Formula & Space group & System & Method & Remark & Result \\
\hline
isolated neutral Zr–I diatomic system & - & lowest state found, referenced to the free atoms & scalar-relativistic Hartree-Fock & not checked against measurements & interaction energy (1.4 Å apart) 62.75 eV; interaction energy (1.5 Å apart) 43.89 eV; interaction energy (1.6 Å apart) 30.27 eV; interaction energy (1.8 Å apart) 13.46 eV; interaction energy (2 Å apart) 4.888 eV; interaction energy (2.2 Å apart) 0.451 eV \\
clean (110)-oriented NiAl surface & - & O atom (bonded to 2 Al and Ni of the surface) of adsorbed atomic O, surface concentration Γ = 1.08 nm⁻² & PBEsol ΔSCF on r2SCAN+rVV10 geometries & its lab check passed, but had no case like this & core-level O 1s binding energy (from the Fermi level, calibrated to one measured line) 529.93 eV \\
the gas-phase oxidative addition RuCl4 + NH3 → RuH(NH2)Cl4 & - & - & ωB97X-D3(BJ) & a ground state's spin is unsure & Hirshfeld charge on the Ru in the first reactant 0.51 e \\
monoclinic hafnium(IV) oxide & P2$_{1}$/c & Co$_{\mathrm{Hf}}$, charge 0, spin 5/2, about C1 symmetry, nucleus: Co with 6 O at 1.85 to 2.14 Å, part of the defect and with the most spin & hybrid DFT (HSE06) & transition-metal guests' couplings missed their lab check; a lower, rearranged state exists; the orbital term is left out, and may be large & principal ⁵⁹Co hyperfine value (smallest in size) -62.5 MHz; principal ⁵⁹Co hyperfine value (middle in size) -159 MHz; principal ⁵⁹Co hyperfine value (largest in size) -182 MHz; core-polarization part of the isotropic ⁵⁹Co hyperfine coupling -167 MHz \\
(Y, V) co-doped rutile TiO$_{2}$ with 1 Y and 1 V on Ti sites in 8 formula units & - & space group Cm, lowest-energy configuration sampled, fully relaxed at zero pressure, a ≤ b in the parent rutile frame & DFT (LDA) & not checked against measurements; functionals give different forms of the rutile cell; the cell is polar, so this may be a frozen ferroelectric's response; undoped rutile TiO2 comes out much too soft; includes local shifts around the defects & ionic polarization from formal charges 10.6 μC/cm² \\
AlEt3 adsorbed on bare Ru(0001) & - & molecular adsorption, coverage 0.99 nm⁻² & r2SCAN+rVV10 & partly dissociated, with a bond stretched by over 18% & shortest bond from adsorbate Al to surface Ru 2.52 Å; shortest bond from adsorbate C to surface Ru 2.24 Å; shortest bond from adsorbate H to surface Ru 2.04 Å; largest change in Al-C bond length on adsorption 0.379 Å; largest change in C-H bond length on adsorption 0.028 Å; largest change in C-C bond length on adsorption -0.013 Å \\
PtF4 adsorbed on Si-terminated PtSi(011) (axes b < a < c) & - & - & optB88-vdW//rev-vdW-DF2 & the same calculation in rev-vdW-DF2 missed its lab check & adsorption energy (negative if bound) -5.65 eV; formation energy (against Pt(s), HF(g) and H2(g)) -0.12 eV \\
α-quartz silicon(IV) oxide & - & Te$_{\mathrm{O}}$, spin-polarized, total moment 1 μB at charge state +3 and 2 μB at charge state +2 & DD-r2SCAN & it has rearranged away from the named sites; an unsure charge correction; one vibration describes it poorly; such values missed their lab check & Huang Rhys factor (charge +3, from the geometry of charge +2) 73; effective phonon energy (charge +3, along the +3/+2 configuration coordinate) 25 meV; Huang Rhys factor (charge +2, from the geometry of charge +3) 170; effective phonon energy (charge +2, along the +3/+2 configuration coordinate) 14 meV; emission width at 0 K (electron capture at charge +3) 0.67 eV \\
freestanding (10$\bar{1}$0)-oriented α-Al$_{2}$O$_{3}$ (corundum structure, R$\bar{3}$c) film 12 cation layers thick & - & NH$_{3}$ adsorbed on both surfaces at 2 per 62 Å² each, indexed to lattice parameters 4.8, 4.8 and 13.0 Å & r2SCAN+rVV10 & not checked against measurements & change from the bulk in the spacing between cation layers 1 and 2 (counted from the surface, mean of both faces) -2.6 %; change from the bulk in the spacing between cation layers 2 and 3 (counted from the surface, mean of both faces) 3.4 %; change from the bulk in the spacing between cation layers 3 and 4 (counted from the surface, mean of both faces) -0.9 %; change from the bulk in the spacing between cation layers 4 and 5 (counted from the surface, mean of both faces) 0.3 %; change from the bulk in the spacing between cation layers 5 and 6 (counted from the surface, mean of both faces) -0.2 %; change from the bulk in the spacing between cation layers 6 and 7 (counted from the surface, mean of both faces) 0.2 % \\
diamond cubic Si & Fd-3m & Ge on Si's site next to interstitial Cr, charge +1, spin 5/2, about C2v symmetry, nucleus: Si with 3 Si at 2.33 to 2.41 Å, 1 Ge at 2.46 Å and 1 Cr at 2.49 Å, 2.49 Å from the atom with the most spin, mean of 2 alike & hybrid DFT (HSE06) & - & net spin on the atom (in its Voronoi cell) 0.088 electrons; net s spin on the atom (in its PAW sphere) -0.004 electrons; net p spin on the atom (in its PAW sphere) 0.016 electrons; net d spin on the atom (in its PAW sphere) 0.009 electrons \\
vacant O site in amorphous In–Ga–Zn oxide (In:Ga:Zn = 2:1:2) & - & O–(1 Ga, 3 Zn) sites, mean value & DFT (r2SCAN) & a learned potential made the glass; not checked against measurements & energy relative to the average O site (charge +2) -0.23 eV \\
cleavage of hydrogen from surface-bound CH$_{3}$CH$_{2}$CH$_{3}$, with CH$_{3}$CHCH$_{3}$ and H both staying adsorbed, on Al$_{3}$Ti(110) terminated by aluminum & - & - & harmonic transition-state theory on optB88-vdW//rev-vdW-DF2 & the same calculation in rev-vdW-DF2 missed its lab check on barriers & log10 of the forward rate constant in s⁻¹ (200 °C) -3.4; log10 of the forward rate constant in s⁻¹ (300 °C) -0.7; log10 of the forward rate constant in s⁻¹ (400 °C) 1.2; log10 of the backward rate constant in s⁻¹ (300 °C, per site at unit coverages) 4.3; log10 of the reaction probability per collision from the gas (300 °C) -12.9 \\